First-principles data

## tetragonal gadolinium tetraboride (GdB4) in No. 127
r²SCAN results
formation energy from the elements: -0.6 eV atom⁻¹

## tetragonal LiCuScF6 in No. 102
r²SCAN results
formation energy from the elements: -3.2 eV atom⁻¹

## monoclinic Cs2Au2Hg in No. 15
r²SCAN results
formation energy from the elements: -0.3 eV atom⁻¹

## monoclinic Y3Pd4In7 in No. 12
r²SCAN results
formation energy from the elements: -0.7 eV atom⁻¹

## orthorhombic MoSi in No. 63
r²SCAN results
formation energy from the elements: -0.3 eV atom⁻¹

## cubic NbW2Mo in No. 225
r²SCAN results
formation energy from the elements: 0.0 eV atom⁻¹

## orthorhombic Ca2LaZn3 in No. 65
r²SCAN results
formation energy from the elements: -0.3 eV atom⁻¹

## CaLa2AlN in P4/mmm
r2SCAN+rVV10 results
formation energy from the elements: -0.9 eV atom⁻¹

## Y4PdGe3 in Pmm2
r²SCAN results
formation energy from the elements: -0.9 eV atom⁻¹

## Na2CePaS4 in P2/m
r²SCAN results
formation energy from the elements: -1.9 eV atom⁻¹

## orthorhombic Cr2NiIr in No. 25
r²SCAN results
formation energy from the elements: -0.1 eV atom⁻¹

## FeNi5Pd2 in I4/mmm
r²SCAN results
formation energy from the elements: 0.0 eV atom⁻¹

## panichiite (ammonium hexachlorostannate(IV))
r2SCAN+rVV10 results
formation energy from the elements: -0.9 eV atom⁻¹
experimental value: formation enthalpy = -1237 kJ/mol (single crystal, 298 K)

## tetragonal Y3Co2In in No. 123
r²SCAN results
formation energy from the elements: -0.3 eV atom⁻¹

## orthorhombic Sr2Bi3 in No. 71
r2SCAN+rVV10 results
formation energy from the elements: -0.8 eV atom⁻¹

## tetragonal La5Ru2Ga in No. 140
r²SCAN results
formation energy from the elements: -0.4 eV atom⁻¹

## hexagonal La2Pd6As3 in No. 189
r²SCAN results
formation energy from the elements: -0.9 eV atom⁻¹

## hexagonal Y5Ir3 in No. 193
r²SCAN results
formation energy from the elements: -0.8 eV atom⁻¹

## monoclinic SrCaZn2As3 in No. 12
r²SCAN results
formation energy from the elements: -1.0 eV atom⁻¹

## rhombohedral Ir3Pt in No. 166
r²SCAN results
formation energy from the elements: 0.0 eV atom⁻¹

## trigonal CsTlUBr6 in No. 163
r2SCAN+U results
formation energy from the elements: -1.6 eV atom⁻¹

## orthorhombic CoNiSi in No. 62
r²SCAN results
formation energy from the elements: -0.4 eV atom⁻¹

## tetragonal Y2IrPt3Ge4 in No. 115
r²SCAN results
formation energy from the elements: -0.9 eV atom⁻¹

## triclinic BaYF6 in No. 2
r²SCAN results
formation energy from the elements: -3.8 eV atom⁻¹

## tetragonal Sr2Cu3AuSb4 in No. 115
r²SCAN results
formation energy from the elements: -0.5 eV atom⁻¹

## monoclinic C3H3CuN2 in No. 14
r2SCAN+rVV10 results
formation energy from the elements: 0.1 eV atom⁻¹

## rhombohedral Hf2ZnC in No. 160
r²SCAN results
formation energy from the elements: -0.6 eV atom⁻¹

## rhombohedral Cd2Pt3O8 in No. 166
r²SCAN results
formation energy from the elements: -0.9 eV atom⁻¹

## rhombohedral Y8PtP3Se4 in No. 166
r²SCAN results
formation energy from the elements: -1.9 eV atom⁻¹

## SrGa4Al3 in P4/mmm
r²SCAN results
formation energy from the elements: -0.2 eV atom⁻¹

## Tl-2234 (Tl-2234)
r2SCAN+U results
formation energy from the elements: -1.9 eV atom⁻¹

## tetragonal Y2Ni5C3 in No. 127
r²SCAN results
formation energy from the elements: -0.4 eV atom⁻¹